Calculated properties

With DFT-PBEsol, we obtain for In2GaAlN4 [Amm2] a mean atomic volume of 13.0 Å³ per atom. With DFT-HSE06, we obtain for BiPd2SbAs2 [P2_1, no. 4] a near-Fermi-level density of states (DOS, window half-width ≈ 0.4 eV) of 0.261 states/eV per atom. With SOGGA, we obtain for AlTaK2O6 [Fm-3m, no. 225] a mean atomic volume of 11.8 Å³ per atom. Calculations on Rh2O3(II)-type In2O3 with DFT-r2SCAN (remark: doubtful) yield a hole effective mass (harmonic mean over directions) of 1.997 m0.